Computed values

Formula & System & Functional & Remark & O K-edge XAS peak cross-section (1st of 4 peaks) [Mb] & Cross section at the 2nd of 4 maxima in the O K-edge NEXAFS [Mb] & σ_peak (O K-edge XAS, peak 3 of 4) [Mb] & σ_peak (O K-edge, peak 4 of 4) [Mb] \\
\hline
amorphous InGaZnO4 of low density (5.24 g/cm³) & O atom (neighbours Ga at 1.85 Å (which has 4 O), Zn at 1.93 Å (4 O), In at 2.17 Å (6 O); 3.27 Å from the defect) at an O vacancy (charge 0; the missing O was bonded to 1 Ga and 2 Zn; nearest metals Ga at 1.6 Å, Zn at 1.7 Å, Zn at 2.1 Å, Zn at 2.9 Å and Ga at 3.0 Å), 1 eV broadening, energy scale calibrated to ZnO's measured peak & LAK with a full core hole on r²SCAN geometries & not checked against measurements; a learned potential made the glass; includes a lasting rearrangement of the glass & 0.84 & 1.01 & 0.37 & 0.39 \\